DFT results

Q: What does GGA-PBEsol give for magnesium difluoride (space group P4_2/mnm) (rutile-type, tension parallel to [110] (other stress components fully relaxed)) (remark: not checked against measurements; in r2SCAN an instability sets in before the peak)?
A: The engineering tensile strain at the peak stress is 15 %.

Q: What does GGA-PBEsol give for Ga2O3 (space group R-3c) (corundum-type structure, in tension along [2-1-10], other stresses relaxed) (remark: not checked against measurements; in r2SCAN an instability sets in before the peak)?
A: The engineering tensile strain at the peak stress is 11.9 %.

Q: What does GGA-PBEsol give for cadmium monosulfide (space group F-43m) ([111] tensile deformation with full transverse and shear relaxation) (remark: not checked against measurements)?
A: The engineering tensile strain at the peak stress is 17.5 %.

Q: What does r²SCAN give for zinc monosulfide (space group P6_3mc) (WZ, [10-10] tension, other σ_ij = 0) (remark: not checked against measurements)?
A: The engineering tensile strain at the peak stress is 15.4 %.